Simulation summary

With r2SCAN+rVV10, we obtain for CdZnTe2 in I-42d a theoretical density of 5.77 g/cm^3, an energy relative to the most stable decomposition products of 4 meV per atom and an atomization energy per atom of 2.53 eV per atom.
With r2SCAN meta-GGA, we obtain for CeCu4Al in Cmmm a theoretical density of 7.40 g/cm^3, an energy relative to the most stable decomposition products of -5 meV per atom, an atomization energy per atom of 4.12 eV per atom and a DOS at EF of 0.67 per eV per atom.
Calculations on Mo3Zn2N in P4132 with revTPSS yield a theoretical density of 9.35 g/cm^3 and a DOS at EF of 0.54 per eV per atom.
With r2SCAN meta-GGA, we obtain for LiIr4Al3 in I4/mmm a theoretical density of 13.67 g/cm^3, an energy relative to the most stable decomposition products of 13 meV per atom, an atomization energy per atom of 5.99 eV per atom and a DOS at EF of 0.23 per eV per atom.
With r2SCAN+rVV10, we obtain for Ti4SnSe8 in P-3m1 a theoretical density of 4.94 g/cm^3, an energy relative to the most stable decomposition products of 44 meV per atom, an atomization energy per atom of 4.61 eV per atom and a DOS at EF of 0.50 per eV per atom.
Calculations on Cs24Cr7NbO28 in P1 with HSE06 hybrid DFT yield a theoretical density of 4.69 g/cm^3 and an energy relative to the most stable decomposition products of 19 meV per atom.
Calculations on BaMg9Ag2 in I41/amd with r2SCAN meta-GGA yield a theoretical density of 3.30 g/cm^3, an energy relative to the most stable decomposition products of -15 meV per atom, an atomization energy per atom of 2.07 eV per atom and a DOS at EF of 0.48 per eV per atom.
With r2SCAN meta-GGA, we obtain for AcNi2Ge in R-3m a theoretical density of 9.06 g/cm^3, an energy relative to the most stable decomposition products of -6 meV per atom, an atomization energy per atom of 4.70 eV per atom and a DOS at EF of 0.60 per eV per atom.
With r2SCAN meta-GGA, we obtain for TbNi4B in P6/mmm a theoretical density of 9.22 g/cm^3, an energy relative to the most stable decomposition products of -23 meV per atom and a DOS at EF of 0.37 per eV per atom.
Calculations on garnet-type Co3Al2Si3O12 with r2SCAN+U yield a theoretical density of 4.48 g/cm^3 and an energy relative to the most stable decomposition products of 13 meV per atom.
With r2SCAN meta-GGA, we obtain for MoFe2 Laves phase in P63/mmc a theoretical density of 8.81 g/cm^3, an energy relative to the most stable decomposition products of 141 meV per atom, an atomization energy per atom of 4.85 eV per atom and a DOS at EF of 0.70 per eV per atom.
With r2SCAN meta-GGA, we obtain for filled skutterudite TbRu4P12 a theoretical density of 5.95 g/cm^3, an energy relative to the most stable decomposition products of 42 meV per atom and a DOS at EF of 0.24 per eV per atom.